Computed values

the reaction HCOOH* → COOH* + H* on Rh(111) precovered with 3.0 PF3 per nm², 1.01 nm² cell by optB88-vdW//rev-vdW-DF2 (remark: the same calculation in rev-vdW-DF2 missed its lab check on clean surfaces' barriers; the clean surface's value is doubtful) => ΔETS relative to the clean surface (gas-phase reference for both) -0.14 eV
single yttrium atom on the (100) face of platinum by transition-state theory on PBEsol with r²SCAN+rVV10's prefactor (remark: the same calculation in r2SCAN+rVV10 missed its lab check on barriers) => adatom hop rate per path along the easy diffusion direction at 25 °C 0.0029 s⁻¹, adatom hop rate per path along the easy diffusion direction at 100 °C 2.9 s⁻¹, adatom hop rate per path along the easy diffusion direction at 250 °C 7700 s⁻¹, adatom hop rate per path along the easy diffusion direction at 400 °C 610000 s⁻¹
zinc-blende ZnS, vacancy-mediated gallium diffusion on the zinc sublattice, path: the lowest for long-range travel, charge -1 by DFT-PBEsol (remark: not checked against measurements) => migration energy barrier 1.48 eV, migration volume ΔVm = ∂Em/∂P -3.7 Å³, lowest slope of migration energy vs. tensile biaxial strain in the (001) plane among hop orientations -33 meV/%, rate of change of the diffusion barrier with equibiaxial tensile strain in the (001) plane, highest value over orientations 110 meV/%, (∂Em/∂ε)_min over orientations, uniaxial stress along [110], tension positive -17 meV/%, upper limit over orientations of the slope of hopping barrier versus tensile strain, uniaxial loading along [110] 71 meV/%
the gas-phase protolysis NbH3Cp2 + HCOOH → NbH2(HCOO)Cp2 + H2 by ωB97X-D3(BJ) => ΔS‡ (298 K, 1 bar, singlet path, vs. separated reactants) -157.2 J/(mol K), change in zero-point energy on going from the free reactants to the singlet transition state -8.2 kJ/mol
amorphous In-Ga-Zn oxide (In:Ga:Zn = 2:1:3), O atom (bonded to 2 In and 2 Zn; 2.88 Å from the defect) at interstitial H (charge +1; as a hydroxyl; nearest metals In at 2.7 Å, In at 2.8 Å, Zn at 2.8 Å, Zn at 2.8 Å and Ga at 3.1 Å) by DFT-r2SCAN (remark: not checked against measurements; a learned potential made the glass; includes a lasting rearrangement of the glass; without the cell's charged background, about 0.2 eV higher per unit of positive charge; with the core hole its sign may differ) => initial-state contribution to the O 1s binding energy shift from the average over O atoms in the defect-free film 0.08 eV, O 1s BE shift (initial state only, same atom, defective minus pristine) 0.08 eV
α-Al2O3, technetium dopant on an aluminum site (TcAl), q = -1, S = 1/2, approximately C3 symmetry by DD-PBE0 on HSE06 geometries => total spin-up minus spin-down population of the Al atoms 0.02 electrons, total spin-up minus spin-down population of the O atoms 0.15 electrons, total spin-up minus spin-down population of the Tc atoms 0.83 electrons
gas-phase ion-pair formation e⁻ + NbO(OH)(OiPr)2 → NbO(OiPr)2⁺ + OH⁻ + e⁻ by B2GP-PLYP-D3(BJ)//ωB97X-D3(BJ) (remark: not checked against measurements) => thermodynamic threshold (T = 0 K) 10.11 eV
reaction Ti(N(CH3)2)2Cl2* → Ti(CH3NCH2)(N(CH3)2)Cl2* + H* on Si-terminated C54-TiSi2(111) precovered with 5.1 I per nm², periodic surface cell of 1.36 square nanometres by harmonic transition-state theory on optB88-vdW//rev-vdW-DF2 (remark: the same calculation in rev-vdW-DF2 missed its lab check on clean surfaces' barriers; may be too fast, as any rise to the separated fragments isn't counted) => log10(kf/s⁻¹) at 200 °C 0.1, log10(kf/s⁻¹) at 300 °C 2.1, log10(kf/s⁻¹) at 400 °C 3.6, log10(sr) at 300 °C, with sr the reactive sticking coefficient without blocking by the layer -8.6
H interstitial near the HfO2–Si(001) interface, 0.6 Å into amorphous HfO2 from interface 2 (lower Si(001)/HfO2 interface), bonded to 1 O at charge +1 and to 1 Si at charge -1 by TASK (remark: one site in one model; the same calculation in HSE06 missed its lab check) => effective correlation energy U_eff at charge state 0 -1.43 eV
EtSH adsorbed on Si(100)-(2×1), with one Br on each dimer atom, molecular adsorption, coverage 0.85 nm⁻² by ωB97M-V//r²SCAN+rVV10 (remark: not checked against measurements) => E_ads (negative for stable adsorption) -0.33 eV
bare (110) face of NiAl, Pt atom (in a molecule with no bond to the surface; bonded to 8 C) of intact adsorbed Pt(MeCp)Me3, θ = 1.08 nm⁻² by r²SCAN ΔSCF on r²SCAN+rVV10 geometries (remark: not checked against measurements; a charge-transfer final state, so the main line may lie higher; less sure for a transition metal in a compound) => core-level Pt 4f7/2 binding-energy shift (relative to Pt bonded to 8 C in gaseous Pt(MeCp)Me3, after adding the adsorbate-free surface's work function) -0.65 eV, final-state (screening) part of the Pt 4f7/2 shift (relative to Pt bonded to 8 C in gaseous Pt(MeCp)Me3, after adding the adsorbate-free surface's work function) -1.35 eV
amorphous ternary oxide containing indium and gallium in a mole ratio of 1 to 1, O atom (bonded to 2 In and 2 Ga; 2.85 Å from the defect) at an O vacancy (charge +2; the missing O was bonded to 3 In and 1 Ga; nearest metals In at 2.4 Å, In at 2.4 Å, Ga at 2.5 Å, In at 2.6 Å and Ga at 3.1 Å) by DFT-r2SCAN (remark: such values missed their lab check; a learned potential made the glass; includes a lasting rearrangement of the glass) => ¹⁷O quadrupolar coupling constant C_Q 1.89 MHz, quadrupolar asymmetry 0.14
zircon-type HfSiO4, gold dopant on a silicon site (AuSi) by r²SCAN with HSE06 band edges (remark: such peaks were too low in GaN) => luminescence peak if a centre of charge -2 captures a hole radiatively 2.70 eV
amorphous HfO2 with 6.7 OH per nm², surface O atom (bonded to H and Hf, and to Ta of the adsorbate; 0.2 Å above the adsorbate-free surface's top heavy atom) beside the adsorbed product of the step O-H* + Ta(NtBu)(NEt2)3 → O-Ta(NtBu)(NEt2)2* + HNEt2, coverage 0.84 per nm² by r²SCAN+rVV10 (remark: one small patch, and a learned potential made the glass; the product may have lower forms) => bond distance R(O–H) 0.96 Å, bond distance R(O–Hf) 2.11 Å, d(O–Ta_ads) 2.19 Å
arsenic-substituted Al0.67Sc0.33N in the wurtzite structure at an anion-site concentration of 4.17%, stress-free, single Al32Sc16N46As2 special quasirandom structure, collective polarization reversal through the hexagonal-BN-like intermediate by DFT-r2SCAN (remark: the same calculation in r2SCAN+rVV10 missed its lab check; real films switch at far lower fields) => intrinsic coercive field from the maximum slope of the switching path, forward 31.2 MV/cm, homogeneous-switching coercive field from the path's steepest slope, backward 32.4 MV/cm
F⁻-induced Si–O bond scission in the SiO2 model cluster Si(OSiH3)3-OH in water, plus 3 explicit H2O, etchant conc. 1 M, proceeding associatively by ωB97M-V/C-PCM//B3LYP-D4 (remark: this method missed its lab check) => log10 of the per-bond transition state theory rate in s⁻¹ at 25 °C in 1 M etchant -3.1
amorphous ternary oxide containing gallium and zinc in a mole ratio of 5 to 1, O atom (bonded to 3 Ga; 3.87 Å from the defect) at interstitial H (charge +1; as a hydroxyl; nearest metals Ga at 2.3 Å, Ga at 2.4 Å, Ga at 2.6 Å, Zn at 2.6 Å and Ga at 3.1 Å) by LAK on r²SCAN geometries (remark: such values missed their lab check; a learned potential made the glass) => ¹⁷O quadrupolar coupling constant C_Q 5.04 MHz
diamond(111), with one H on each top C atom, after replacing 13.7 H per nm² by Cl, in-plane supercell area: 0.88 nm2 by r²SCAN+rVV10 (remark: from a provisional projection; this coverage is unstable against its neighbours, or a lower structure was missed) => pre-modification mean ICOHP of the C-C back bonds that survive, at surface C that becomes bonded to 1 added Cl -10.78 eV, ICOHP_avg,after of retained C–C back bonds for surface C coordinated by 1 added Cl -10.69 eV
Ni(111) with an adatom, reaction Ni(HCOO)* → Ni(HCOO)(g) at the added Ni atom (originally bonded to 3 Ni), 1.30 nm² cell by r²SCAN+rVV10 (remark: not checked against measurements) => E_des(etch product) 3.75 eV
amorphous In-Zn oxide (In:Zn = 5:1), In atom (bonded to 6 O; 3.39 Å from the defect) at interstitial H (charge -1; as H on metal; nearest metals In at 1.8 Å, In at 1.9 Å, In at 2.1 Å, Zn at 3.1 Å and In at 3.4 Å) by LAK on r²SCAN geometries (remark: such values missed their lab check, which had only other elements; a learned potential made the glass; the structure isn't a minimum in HSE06; usually not the lowest form at this charge) => C_Q(¹¹⁵In) 177 MHz
Mg solute at the (21-31) twin boundary in hexagonal close-packed Ru, solute on the Ru site 1.6 Å away from the interface plane, boundary area of 0.93 nm² per solute atom by DFT-r2SCAN (remark: this method missed its lab check) => E_seg relative to a substitutional site in bulk Ru (negative if bound) -0.67 eV
2H-MoS2 (space group P63/mmc) doped with 2.3×10²¹ cm⁻³ phosphorus occupying 6.25% of the sulfur sites, layered bulk crystal, periodic neutral dopants, pristine r2SCAN+rVV10 cell, no SOC by TASK on r²SCAN+rVV10 geometries (remark: not checked against measurements) => energy of the conduction valley at K relative to the valley between Γ and K (undoped host) -0.072 eV, change on doping in the energy of the conduction valley at K relative to the valley between Γ and K 0.048 eV
a Ga dangling bond (backed by three N) near the interface of SiO2 on GaN(1-100), 0.7 Å into the GaN from interface 2, total charge 0, reaction: Ga• + HF → Ga-F + H by DFT-r2SCAN (remark: one path at one site in one model; an end point may not be fully relaxed; more than one step, with one saddle converged; not checked against measurements) => energy barrier from the initial state to the transition state 1.40 eV, reverse barrier 0.62 eV
cubic BAs (space group F-43m, No. 216), iridium dopant on a boron site (IrB) by G₀W₀@r²SCAN + r²SCAN relaxation energies (remark: spin-orbit coupling matters here, and is left out; less sure for a partly filled d or f shell; not converged with the cell's size; not checked against measurements) => E(+/0) - E_VBM 0.91 eV, E(0/-) - E_VBM 1.56 eV